Calculated properties

Crystal & Space group & Case & Method & Remark & Result \\
\hline
Sc$_4$RhPd$_2$Ga & R$\bar{3}$m, no. 166 & In$_\text{Ga}$ defect, substitution level 1/4 & GGA-PBEsol & - & density of states within about 0.4 eV of the Fermi level 0.641 states/eV per atom \\
WSn$_3$S$_4$Se$_4$ & R3m, no. 160 & neutral V$_\text{S}$ defect (next to 3 Sn), 48-atom supercell, referenced to the pure elements & PET-OMat-S (machine-learned potential) & - & defect formation energy 0.0 eV \\
D019 Ti$_3$In & - & Zr$_\text{In}$ defect, 16.7% Zr doping & AM05 & - & density of states within about 0.4 eV of the Fermi level 1.247 states/eV per atom \\
HfZr$_5$B$_3$N$_2$ & Cm, no. 8 & - & MS-B86bl & doubtful: it includes the strain energy of another functional's geometry & energy of mixing from Zr6B3N2 and Hf6B3N2 in the C2/m structure 0.335 meV/atom \\
(010)-oriented CsVSSe$_2$ surface & P$\bar{1}$, no. 2 & 13.1-Å-thick slab & HSE & - & largest spin moment on one atom 1.535 μB \\
ScBiO4 & Cmmm & - & GGA-PBEsol & - & volume 13 Å³/atom \\
(001)-oriented Y$_2$OS$_2$ surface & P2$_1$/c, no. 14 & 6.7-Å-thick slab & HSE & - & ionization energy 6.6 eV \\
Sr2Ru2O7 & I41/amd & Se substituting for O (next to 4 Sr), 1 in 28 & GGA-PBEsol & doubtful & density of states within about 0.4 eV of the Fermi level 0.524 states/eV per atom; spin polarisation near the Fermi level -0.15 %; net spin moment of the cell 1.382 μB; largest spin moment on one atom 0.849 μB \\
(100)-oriented MgAg$_2$SiTe$_4$ surface & I$\bar{4}$2m, no. 121 & 9.4-Å-thick slab & r²SCAN & doubtful: the cells may differ in a second way, such as a distortion that only some of them made, so their differences needn't come from the stated change & ionization energy 5.4 eV \\
W$_3$SnS$_7$Se & P3m1, no. 156 & Bi$_\text{S}$ defect (site 7 of 7), substitution level 1/21 & rVV10 & - & density of states within about 0.4 eV of the Fermi level 0.231 states/eV per atom \\
(100)-oriented Zr$_2$N$_2$O surface & I4/mmm, no. 139 & 6.0-Å-thick slab & HSE & - & mean distance to the nearest neighbour 2.018 Å; distance between the film's outermost nuclei 4.084 Å; shortest distance between two atoms 1.959 Å \\
LaRu$_2$NiGa$_4$ & R$\bar{3}$m, no. 166 & - & GGA-PBEsol & - & energy of formation -0.4 eV/atom \\
Ag$_2$Cu$_7$ & Immm, no. 71 & - & r²SCAN+D4 & - & volume 13 Å³/atom \\
Rh$_2$AgAu$_3$Zn$_6$ & I4mm, no. 107 & - & r²SCAN+SOC & - & density of states within about 0.4 eV of the Fermi level 0.252 states/eV per atom; energy of mixing from RhAu2Zn3 and RhAg2Zn3 in the P4/mmm structure -9.524 meV/atom \\
(001)-oriented Ca$_2$BiF surface & P2$_1$/c, no. 14 & 13.8-Å-thick slab & HSE & - & ionization energy 3.7 eV \\
(11$\bar{2}$0)-oriented Ta$_2$W$_3$Mo$_4$ surface & P$\bar{3}$m1, no. 164 & 6.7-Å-thick slab & PET-OMat-S (machine-learned potential) & - & surface energy 3.0 J/m2 \\
(11$\bar{2}$0)-oriented Cd$_3$ZnSTe$_3$ surface & R3m, no. 160 & 4.4-Å-thick slab & HSE12 & - & electron affinity 3.0 eV \\
Ba$_5$Ca & Amm2, no. 38 & - & HSE12 & - & density of states within about 0.4 eV of the Fermi level 1.225 states/eV per atom \\
(010)-oriented Ba$_6$PN$_2$ surface & C2/m, no. 12 & 6.2-Å-thick slab & TM & - & density of states within about 0.2 eV of the Fermi level 0.556 states/eV per atom \\
VSn$_4$S$_3$Se$_7$ & P3m1, no. 156 & Bi$_\text{Sn}$ defect (site 2 of 4), substitution level 1/12 & r²SCAN+D3(BJ) & - & density of states within about 0.4 eV of the Fermi level 0.304 states/eV per atom; spin polarisation near the Fermi level 44.00 %; largest spin moment on one atom 1.716 μB \\
(001)-oriented Nb$_5$Ru$_6$Pd surface & Immm, no. 71 & 12.7-Å-thick slab & HSE & doubtful: it includes the strain energy of another functional's geometry & surface energy 2.8 J/m2 \\
SnSi6C4Ge3 & P1 & Al substituting for Si (site 1 of 6), 1 in 18 & HSE & - & substitution energy -1.8 eV \\
InAlAsSb & Pmmn & neutral Al-on-Sb antisite, 32-atom cell, from the pure elements & HSE & doubtful: it includes the strain energy of another functional's geometry & defect formation energy 0.1 eV \\
(101)-oriented scheelite-type LuVO$_4$ surface & I4$_1$/a, no. 88 & 4.5-Å-thick slab & HSE & - & surface energy 0.6 J/m2 \\
ZrTiSb$_2$ & P2$_1$, no. 4 & - & r²SCAN & - & energy of formation -0.7 eV/atom \\
(100)-oriented Ba$_4$LaO$_5$ surface & I4, no. 79 & 4.3-Å-thick slab & WC & - & density of states within about 0.2 eV of the Fermi level 0.340 states/eV per atom \\
wurtzite InN & - & Nb$_\text{In}$ defect, substitution level 1/18 & MACE-MPA-0 (machine-learned potential) & - & substitution energy -0.8 eV \\
Eu$_2$SiS$_4$ & P2$_1$/m, no. 11 & neutral Si$_\text{S}$ defect (site 1 of 3), supercell size: 28 atoms & r²SCAN & - & net spin moment of the cell 54 μB; largest spin moment on one atom 6.856 μB \\
(010)-oriented InGaP$_2$ surface & Cm, no. 8 & 10.0-Å-thick slab & r²SCAN+SOC & doubtful: it includes the strain energy of another functional's geometry & surface energy 0.8 J/m2 \\
Rb$_3$KNa$_2$Bi$_2$ & P3m1, no. 156 & Se$_\text{Bi}$ defect (site 1 of 2), substitution level 1/8 & Hartree-Fock & - & net spin moment of the cell 1 μB; largest spin moment on one atom 0.365 μB \\
Sn$_3$Ge$_{13}$ & Cm, no. 8 & neutral V$_\text{Ge}$ defect (site 7 of 13), supercell size: 48 atoms & r²SCAN+SOC & doubtful: a label or description may not fit the structure that was computed & density of states within about 0.4 eV of the Fermi level 0.155 states/eV per atom \\
Ag2CdSiS2Se2 & C2 & Te substituting for Se, 1 in 8 & GGA-PBEsol & - & substitution energy 0.5 eV \\